Simulation summary

4H-silicon carbide, interstitial C, 4H polytype, charge 0, spin 1, about Cs symmetry, nucleus: C with 1 C at 1.36 Å and 2 Si at 1.78 Å, part of the defect and with the most spin | DD-PBE0 on HSE06 geometries | isotropic HFCC for ¹³C 15.3 MHz | axial component b of the carbon-13 hyperfine tensor (A∥ = a + 2b) 25.5 MHz | atomic spin population (Voronoi partitioning) 0.649 electrons
MgO (magnesia), C at the O position, charge 0, spin 1, about D3d symmetry, nucleus: C with 6 Mg at 2.18 Å, part of the defect and with the most spin | r2SCAN on HSE06 geometries (remark: in a test radical the isotropic part was over 25% off the all-electron value) | isotropic HFCC for ¹³C 61.2 MHz | axial component b of the carbon-13 hyperfine tensor (A∥ = a + 2b) -33.9 MHz
cubic diamond (carbon), interstitial C, charge +1, spin 1/2, about D2 symmetry, nucleus: C with 4 C at 1.52 to 1.55 Å, 2.45 Å from the atom with the most spin, mean of 4 alike | r2SCAN on HSE06 geometries (remark: in a test radical the isotropic part was over 25% off the all-electron value) | isotropic HFCC for ¹³C 5.07 MHz | axial component b of the carbon-13 hyperfine tensor (A∥ = a + 2b) 0.88 MHz
Si (silicon), Au-C pair (Au_Si–C_i), charge 0, spin 3/2, about Cs symmetry, nucleus: C with 3 Si at 1.81 to 1.83 Å, part of the defect and with the most spin | hybrid DFT (HSE06) (remark: a state with opposed spins is lower; the ground state is unsure) | isotropic HFCC for ¹³C 19.1 MHz | axial component b of the carbon-13 hyperfine tensor (A∥ = a + 2b) 16.3 MHz | atomic spin population (Voronoi partitioning) 0.593 electrons | site-projected net spin of s character (PAW sphere) 0.018 electrons | spin-up minus spin-down p occupation in the atom's PAW sphere 0.298 electrons